Computed values

At the r2SCAN level, the (112) surface of Ca4Y2Mn3Al9 (C2/m) shows a surface energy γ of 1.17 J/m².
According to r2SCAN, a Co3Cu3Se8(0001) slab (#166) (treated as non-magnetic) has a surface energy γ of 0.52 J/m².
At the r2SCAN level, a Li4AsN3(010) slab (#73) (remark: may be polar) shows a surface energy γ of 1.74 J/m².
At the r2SCAN+rVV10 level, the (110) surface of Cu3PSe2S2 (Pmn21) shows a surface energy γ of 0.36 J/m².
According to r2SCAN, a FeMnBiSr3Sb2O12(110) slab (#9) (remark: may be polar) has a surface energy γ of 0.82 J/m².
At the r2SCAN+rVV10 level, the (101) surface of Cd3Se2S (Cc) shows a surface energy γ of 0.51 J/m².
At the r2SCAN level, a Rh4Fe3(11-20) slab (#148) shows a surface energy γ of 2.30 J/m².
According to r2SCAN, a CrTe(103) slab (#131) has a surface energy γ of 0.37 J/m².
According to r2SCAN, the (105) surface of Ge (I-42d) (remark: may be polar) has a surface energy γ of 0.78 J/m². In the lab, Ge (Fd-3m) shows a surface energy of 1.06 J/m² ({111} implied).
According to r2SCAN, the (331) surface of Fe3Rh (Fm-3m) has a surface energy γ of 2.53 J/m².
At the r2SCAN level, a Ni4NaO8(10-1) slab (#12) (remark: perhaps lowered by a distortion) shows a surface energy γ of 0.72 J/m².
At the PBEsol level, the (001) surface of Ba4TiTa3O12 (P4/mmm) shows a surface energy γ of 1.23 J/m².